Computed values

Within r2SCAN with a full core hole, an O atom (neighbours Zn at 1.94 Å (which has 5 O), Zn at 2.06 Å (4 O), In at 2.08 Å (5 O), In at 2.17 Å (5 O)) in amorphous InGaZnO4 (defect-free, quenched sample 1, 1 eV broadening, energy scale calibrated to ZnO's measured peak) (remark: such values missed their lab check; a learned potential made the glass) is found to have an O K-edge absorption onset at a cross section of 0.25 Mb of 531.81 eV, a center of gravity of the O K-edge absorption from 528 to 548 eV of 538.55 eV, a position of the 1st of 3 absorption peaks at the O K edge of 534.4 eV, an energy position of oxygen K-edge XANES peak 2 of 3 of 536.0 eV and an oxygen K-edge NEXAFS peak position (3rd peak out of 3) of 538.7 eV.